DFT results

| formula | space group | theory | energy of mixing from LiNbO3 and LiTaO3 in the R3c structure [meV/atom] |
|---|---|---|---|
| Li2TaNbO6 | R3 | DFT (PBEsol) | 1.792 |